First-principles data

Task: estimate the r²SCAN+D3(BJ)-ATM result for monoclinic LaScZn₈Ga₄ (space group C2/m).
Answer: density of states within about 0.4 eV of the Fermi level 0.288 states/eV per atom and energy of mixing from ScZn4Ga2 and LaZn4Ga2 in the Cmmm structure 16.29 meV/atom

Task: estimate the PBEsol result for orthorhombic HfFeIr₂CoNiGa₂ (space group I2₁2₁2₁).
Answer: density of states within about 0.4 eV of the Fermi level 0.582 states/eV per atom, spin polarisation near the Fermi level -43.18 %, largest spin moment on one atom 2.574 μB and energy of mixing from HfFeIr2Co2Ga2 and HfFeIr2Ni2Ga2 in the P-4m2 structure -3.607 meV/atom

Q: What does PBEsol give for a Hᵢ[0] center in hexagonal Y₁₀Sn₃As₃ (space group P-62m) (simulation box of 32 atoms)?
A: The density of states within about 0.4 eV of the Fermi level is 0.701 states/eV per atom.

Task: estimate the GFN1-xTB (tight binding) result for Ga substituting for Nb in 2H-NbS2 (space group P63/mmc) (1 in 8) (remark: doubtful: it relaxed to a cell whose proportions differ from the given one's by over 8%).
Answer: density of states within about 0.4 eV of the Fermi level 0.959 states/eV per atom

Q: What does vdW-DF3-opt2 give for a F(O) center in cubic Sc₃ZnO (space group Pm-3m) (site fraction 1/7)?
A: The density of states within about 0.4 eV of the Fermi level is 0.514 states/eV per atom.

Q: What does HSE06 give for an Al(Zn) center (next to 12 Ni, 1 Zn and 3 Zr) in trigonal ZrNi₈Zn₃ (space group P3m1) (site fraction 1/9)?
A: The density of states within about 0.4 eV of the Fermi level is 0.533 states/eV per atom.

Q: What does PBEsol give for a Cd(In) center in tetragonal RhPdIn₂ (space group P4/mmm) (site fraction 1/16)?
A: The density of states within about 0.4 eV of the Fermi level is 0.416 states/eV per atom.

Q: What does HSE06 give for a Cuᵢ[0] center in tetragonal Ta₄CuTe₄Se₄ (space group I-4m2) (simulation box of 26 atoms)?
A: The density of states within about 0.4 eV of the Fermi level is 0.399 states/eV per atom.

Q: What does AM05 give for Ga substituting for Ti in Ti2C (space group I41/amd) (1 in 16)?
A: The density of states within about 0.4 eV of the Fermi level is 0.561 states/eV per atom.

Task: estimate the r2SCAN result for V substituting for Ta in Hf2Ta2CN3 (space group P-3m1) (1 in 8).
Answer: density of states within about 0.4 eV of the Fermi level 0.315 states/eV per atom

Task: estimate the r²SCAN+SOC result for Ge substituting for Au in B11 TiAu (space group P4/nmm) (1 in 16).
Answer: density of states within about 0.4 eV of the Fermi level 0.538 states/eV per atom

Task: estimate the r²SCAN+rVV10 result for a V(Mg)[0] center in tetragonal MgYPd₅P₂ (space group P4/mmm) (simulation box of 36 atoms).
Answer: density of states within about 0.4 eV of the Fermi level 0.246 states/eV per atom